First-principles data

PBEsol gives Al_{Sn} in SnGe6Se3Te4 (space group Cm) (1 of 4 replaced) a lattice parameter along the a axis of 7.270 Å, a lattice parameter b of 4.091 Å, a c-axis length of 23.41 Å, an average of the 6 shortest interatomic distances from the doping site of 2.828 Å and a lattice volume change on a per-atom basis of -1.101 %. r2SCAN gives Zr4ZnGa (space group P4/mcc) an average DOS within approximately ±0.4 eV of the Fermi level of 1.107 states/eV per atom. PBEsol+DMFT predicts that neutral C_{i} in MnAgZn (space group P4/nmm) (supercell of 24 atoms) has a max. long-lived d moment (PM state) of 2.883 Bohr magnetons and a largest unscreened (instantaneous) d-shell local moment of 3.226 Bohr magnetons. DD-r²SCANH predicts that SrGeF6 (strontium hexafluorogermanate) (space group R-3) has a calculated widest band gap in the vicinity of the Fermi level of 13.21 eV and a calculated E_gap (HOMO-LUMO) of 13.21 eV.